First-principles data

first intermediate in the aqueous cleavage of the Ti-N bond of Ti(NH2)3-NHTi(NH2)3 (a cluster model of a nitrogen-rich nitride of Ti) by HF with H3O⁺, 3 further explicit waters, etchant at 1 mol/L, its parts already together, a path on which the metal first binds the new group; at this point: with the bond whole and a new group other than water on the metal
functional: B3LYP-D4/C-PCM
length of the Ti–N bond to the leaving group: 2.117 Å

gaseous Ti(NEtMe)4⁻, doublet, anion of: tetrakis(ethylmethylamido)titanium
functional: ωB97X-D3(BJ)
Ti(center)–N(ligand) distance: 2.008 Å
minimum N-Ti-N angle: 104 °
largest N–Ti–N bond angle: 116 °

product complex of the gas-phase reaction Ti(N(CH3)2)4 + cyclo[NHSiH2NHSiH2] → Ti(cyclo[NSiH2NHSiH2])(N(CH3)2)3 + HN(CH3)2, singlet; second reactant: a molecular model of a silazane ring of two Si; surface modeled: silicon nitride
functional: ωB97X-D3(BJ)
Ti-N bond length (bond that breaks during the reaction): 2.31 Å
Ti-N Mayer bond order (bond broken by the reaction): 0.41
H-N bond length (bond that breaks during the reaction): 2.78 Å
H-N Mayer bond order (bond broken by the reaction): 0.00
d(Ti–N) for the bond formed by the reaction: 1.86 Å
Ti-N MBO (bond formed on reaction): 1.14

protolysis reaction TiBr₄(g) + (CH₃)₃CNH₂(g) → Ti((CH₃)₃CNH)Br₃(g) + HBr(g)
functional: ωB97X-D3(BJ)
r(Ti–N) for the bond formed in the first product: 1.81 Å
Mayer bond order of the new Ti-N bond in the first product: 1.32
q_Hirshfeld(Ti) in product 1: 0.36 e
H-Br bond length in the second product (bond formed by the reaction): 1.42 Å
Mayer bond index for the H-Br bond formed in the second product: 0.99

transition state of the gas-phase ligand exchange Ti(N(CH3)2)3Cp + AlH3 → TiH(N(CH3)2)2Cp + AlH2(N(CH3)2), along the singlet reaction coordinate
functional: ωB97X-D3(BJ)
breaking Ti–N bond length: 3.40 Å
Mayer bond order for the Ti-N bond being cleaved: 0.06
breaking Al–H bond length: 1.70 Å
Mayer bond order for the Al-H bond being cleaved: 0.39
length of the forming Ti–H bond: 1.76 Å
MBO of the forming Ti–H bond: 0.57

first intermediate in the aqueous cleavage of the Ti-N bond of Ti(OH)3-NHTi(OH)3 (a cluster model of the oxidised surface of a nitride of Ti) by HF2⁻, 3 further explicit waters, etchant at 1 mol/L, a path on which the metal first binds the new group; at this point: with the bond whole and a new group other than water on the metal
functional: B3LYP-D4/C-PCM
length of the Ti–N bond to the leaving group: 2.135 Å
new-bond length d(Ti–F): 1.883 Å
entering group–reaction centre–leaving group bond angle: 86 °

reactant complex of the gas-phase ligand exchange Ti(N(CH3)2)4 + Al(CH3)3 → Ti(N(CH3)2)3(CH3) + Al(N(CH3)2)(CH3)2, spin singlet
functional: ωB97X-D3(BJ)
Ti-N bond length (bond that breaks during the reaction): 2.07 Å
Ti-N Mayer bond order (bond broken by the reaction): 0.60
Al-C bond length (bond that breaks during the reaction): 1.99 Å
Al-C Mayer bond order (bond broken by the reaction): 1.04
d(Ti–C) for the bond formed by the reaction: 3.68 Å
Ti-C MBO (bond formed on reaction): 0.06

the gas-phase reaction Ti(N(CH3)2)4 + Si(NH2)4 → Ti(NHSi(NH2)3)(N(CH3)2)3 + HN(CH3)2, second reactant: a molecular model of an amino group; surface modeled: silicon nitride
functional: ωB97X-D3(BJ)
remark: the new group bends back onto the metal, which a surface may not allow
r(Ti–N) for the bond formed in the first product: 1.96 Å
Mayer bond order of the new Ti-N bond in the first product: 0.89
q_Hirshfeld(Ti) in product 1: 0.49 e

gaseous Ti(NMe2), name: (dimethylamido)titanium
functional: ωB97X-D3(BJ)
remark: a ground state's spin is unsure
d(Ti–N): 1.924 Å

reaction TiCl₄(g) + SiH₃N(CH₃)₂(g) → Ti(N(CH₃)₂)Cl₃(g) + SiH₃Cl(g) (ligand exchange)
functional: ωB97X-D3(BJ)
r(Ti–N) for the bond formed in the first product: 1.81 Å
Mayer bond order of the new Ti-N bond in the first product: 1.24
q_Hirshfeld(Ti) in product 1: 0.43 e
Si-Cl bond length in the second product (bond formed by the reaction): 2.05 Å
Mayer bond index for the Si-Cl bond formed in the second product: 1.13
Hirshfeld partial charge q(Si) in the second product: 0.34 e

gaseous Ti(NMe2)(OMe)3
functional: PBE0-D3(BJ)
Ti-N bond length (central atom to ligand): 1.885 Å
Ti-O bond length (central atom to ligand): 1.799 Å
IAO charge on the central Ti: 1.46 e
central-atom Ti charge from Bader charge analysis: 2.26 e

product complex of the gas-phase ligand exchange Ti(N(CH3)2)3Cp + BH3 → TiH(N(CH3)2)2Cp + BH2N(CH3)2, spin singlet
functional: ωB97X-D3(BJ)
Ti-N bond length (bond that breaks during the reaction): 2.22 Å
Ti-N Mayer bond order (bond broken by the reaction): 0.45
B-H bond length (bond that breaks during the reaction): 3.65 Å
B-H Mayer bond order (bond broken by the reaction): 0.00
d(Ti–H) for the bond formed by the reaction: 1.67 Å
Ti-H MBO (bond formed on reaction): 0.91

second intermediate in the aqueous cleavage of the Ti-N bond of Ti(OH)3-NHTi(OH)3 (a cluster model of the oxidised surface of a nitride of Ti) by NH2OH (by its O), 3 further explicit waters, etchant at 1 mol/L, a path on which the metal first binds the new group; at this point: with the bond whole and a new group other than water on the metal
functional: B3LYP-D4/C-PCM
length of the Ti–N bond to the leaving group: 2.158 Å

first transition state in the aqueous cleavage of the Ti-N bond of Ti(OH)3-NH2 (a cluster model of the oxidised surface of a nitride of Ti) by HF2⁻, 3 further explicit waters, etchant at 1 mol/L, a path on which the metal first binds the new group; at this point: Ti-F forms
functional: B3LYP-D4/C-PCM
length of the Ti–N bond to the leaving group: 2.200 Å
imaginary frequency magnitude: 77 cm^-1
length of the forming Ti–F bond: 2.960 Å
attack angle relative to the bond to the leaving group: 74 °

gaseous Ti(NH2)2⁺, doublet, cation of: diamidotitanium
functional: ωB97X-D3(BJ)
Ti(center)–N(ligand) distance: 1.846 Å
θ(N–Ti–N): 120 °

protolysis reaction TiF₄(g) + (CH₃)₂NNH₂(g) → Ti(CH₃N(CH₃)NH)F₃(g) + HF(g)
functional: ωB97X-D3(BJ)
r(Ti–N) for the bond formed in the first product: 1.85 Å
Mayer bond order of the new Ti-N bond in the first product: 1.27
q_Hirshfeld(Ti) in product 1: 0.65 e
H-F bond length in the second product (bond formed by the reaction): 0.93 Å
Mayer bond index for the H-F bond formed in the second product: 0.97

gaseous Ti(NMe2)3(OtBu)
functional: PBE0-D3(BJ)
Ti-N bond length (central atom to ligand): 1.894 Å
Ti-O bond length (central atom to ligand): 1.802 Å
IAO charge on the central Ti: 1.35 e
central-atom Ti charge from Bader charge analysis: 2.16 e

gaseous Ti(NHMe)4
functional: PBE0-D3(BJ)
Ti-N bond length (central atom to ligand): 1.896 Å
IAO charge on the central Ti: 1.37 e
central-atom Ti charge from Bader charge analysis: 2.15 e

gaseous Ti(NMe2)(OH)3⁺, doublet, cation of: (dimethylamido)trihydroxotitanium
functional: ωB97X-D3(BJ)
d(Ti–N): 2.081 Å
Ti(center)–O(ligand) distance: 1.752 Å
minimum N-Ti-O angle: 103 °
largest ∠N–Ti–O: 105 °
minimum O-Ti-O angle: 114 °
largest O–Ti–O bond angle: 115 °

the first intermediate in the aqueous cleavage of the Ti-N bond of Ti(OH)3-NHTi(OH)3 (a cluster model of the oxidised surface of a nitride of Ti) by HF2⁻ with NH4⁺, 3 further explicit waters, etchant at 1 mol/L, its parts already together, a path on which the metal first binds the new group; at this point: with the bond whole and a new group other than water on the metal
functional: B3LYP-D4/C-PCM
length of the Ti–N bond to the leaving group: 2.216 Å
new-bond length d(Ti–F): 1.846 Å
entering group–reaction centre–leaving group bond angle: 88 °

intermediate of the gas-phase ligand exchange Ti(N(CH3)2)4 + SiH2Cl2 → Ti(N(CH3)2)3Cl + SiH2ClN(CH3)2, singlet state, off-pathway, with both old and new bonds present
functional: ωB97X-D3(BJ)
Ti-N bond length (bond that breaks during the reaction): 2.11 Å
Ti-N Mayer bond order (bond broken by the reaction): 0.52
Si-Cl bond length (bond that breaks during the reaction): 2.14 Å
Si-Cl Mayer bond order (bond broken by the reaction): 0.87
d(Ti–Cl) for the bond formed by the reaction: 2.73 Å
Ti-Cl MBO (bond formed on reaction): 0.36

second transition state in the aqueous cleavage of the Ti-N bond of Ti(OH)3-NHTi(OH)3 (a cluster model of the oxidised surface of a nitride of Ti) by HF2⁻ with NH4⁺, 3 further explicit waters, etchant at 1 mol/L, its parts already together, a path on which the metal first binds the new group; at this point: Ti-F forms
functional: B3LYP-D4/C-PCM
length of the Ti–N bond to the leaving group: 2.117 Å
imaginary frequency magnitude: 83 cm^-1
length of the forming Ti–F bond: 3.091 Å
attack angle relative to the bond to the leaving group: 67 °

the second transition state in the aqueous cleavage of the Ti-N bond of Ti(OH)3-NHTi(OH)3 (a cluster model of the oxidised surface of a nitride of Ti) by H2PO4⁻, 3 further explicit waters, etchant at 1 mol/L, a path on which the metal first binds the new group; at this point: Ti-N breaks
functional: B3LYP-D4/C-PCM
length of the Ti–N bond to the leaving group: 3.326 Å
imaginary frequency magnitude: 37 cm^-1

gaseous Ti(NMe2)2(OH)2⁻, doublet, anion of: bis(dimethylamido)dihydroxotitanium
functional: ωB97X-D3(BJ)
Ti(center)–N(ligand) distance: 1.985 Å
Ti(center)–O(ligand) distance: 1.937 Å
θ(N–Ti–N): 106 °
minimum N-Ti-O angle: 108 °
largest ∠N–Ti–O: 112 °
θ(O–Ti–O): 111 °

transition state of the gas-phase reaction Ti(N(CH3)2)4 + Si(OH)(NH2)3 → Ti(OSi(NH2)3)(N(CH3)2)3 + HN(CH3)2, singlet path; second reactant: a molecular model of a silanol on nitride; surface modeled: silicon nitride
functional: ωB97X-D3(BJ)
breaking Ti–N bond length: 2.07 Å
Mayer bond order for the Ti-N bond being cleaved: 0.75
breaking H–O bond length: 1.06 Å
Mayer bond order for the H-O bond being cleaved: 0.68
length of the forming Ti–O bond: 2.22 Å
MBO of the forming Ti–O bond: 0.40

first transition state in the aqueous cleavage of the Ti-N bond of Ti(OH)3-NH2 (a cluster model of the oxidised surface of a nitride of Ti) by HF with H3O⁺, 3 further explicit waters, etchant at 1 mol/L, its parts already together, a path on which the metal first binds the new group; at this point: Ti-F forms and 2 H transfers
functional: B3LYP-D4/C-PCM
length of the Ti–N bond to the leaving group: 2.174 Å
imaginary frequency magnitude: 262 cm^-1
length of the forming Ti–F bond: 2.486 Å
attack angle relative to the bond to the leaving group: 77 °

gaseous Ti(NEtMe)⁻, triplet, anion of: (ethylmethylamido)titanium
functional: ωB97X-D3(BJ)
d(Ti–N): 1.995 Å

first transition state in the aqueous cleavage of the Ti-N bond of Ti(OH)3-NH2 (a cluster model of the oxidised surface of a nitride of Ti) by HF, 3 further explicit waters, etchant at 1 mol/L, a path on which the metal first binds the new group; at this point: Ti-F forms
functional: B3LYP-D4/C-PCM
length of the Ti–N bond to the leaving group: 2.180 Å
imaginary frequency magnitude: 114 cm^-1
length of the forming Ti–F bond: 2.767 Å
attack angle relative to the bond to the leaving group: 84 °

Ti(OH)₃-NHTi(OH)₃(aq), before any attack on the bond shown by the dash, its lowest tautomer has a proton moved
functional: B3LYP-D4/C-PCM
length of the Ti–N bond to the leaving group: 2.113 Å

second transition state in the aqueous cleavage of the Ti-N bond of Ti(OH)3-NHTi(OH)3 (a cluster model of the oxidised surface of a nitride of Ti) by acetic acid, 3 further explicit waters, etchant at 1 mol/L, a path on which the metal first binds the new group; at this point: Ti-N breaks
functional: B3LYP-D4/C-PCM
length of the Ti–N bond to the leaving group: 3.301 Å
imaginary frequency magnitude: 38 cm^-1

transition state of the gas-phase reaction Ti(N(CH3)2)4 + SiH(NH2)3 → TiH(N(CH3)2)3 + Si(NH2)3(N(CH3)2), singlet path; second reactant: a molecular model of a hydride on nitride; surface modeled: silicon nitride
functional: ωB97X-D3(BJ)
breaking Ti–N bond length: 2.01 Å
Mayer bond order for the Ti-N bond being cleaved: 0.71
breaking Si–H bond length: 1.51 Å
Mayer bond order for the Si-H bond being cleaved: 0.75
length of the forming Ti–H bond: 2.09 Å
MBO of the forming Ti–H bond: 0.17

copper (Cu) (Fm3̄m), Ti-N pair (Ti on Cu's site and interstitial N), supercell with 108 lattice sites
functional: r2SCAN
d(Ti–N) in the lowest-energy structure found: 1.83 Å